{"compound": "rhombohedral La₆NbO₁₂(101̄1) surface", "space_group": "R3̄, no. 148", "system": "film thickness 13.2 Å", "method": "optPBE-vdW", "remark": "doubtful: it includes the strain energy of another functional's geometry", "surface energy per unit area [J/m²]": 1.1}
{"compound": "tetragonal MgCo₄Ge₆(001) surface", "space_group": "I4̄2m, no. 121", "system": "film thickness 12.9 Å", "method": "PET-OMat-S (machine-learned potential)", "surface energy per unit area [J/m²]": 1.2}
{"compound": "SrTiSn3", "space_group": "P63/mmc", "system": "(11-20) surface, 6.9 Å film", "method": "r2SCAN+SOC", "remark": "doubtful: it includes the strain energy of another functional's geometry", "surface energy per unit area [J/m²]": 1.0}
{"compound": "monoclinic ordered In₀.₅Al₀.₅P₀.₂₅Sb₀.₇₅(010) surface", "space_group": "Cm, no. 8", "system": "film thickness 4.4 Å", "method": "r²SCAN", "surface energy per unit area [J/m²]": 0.5}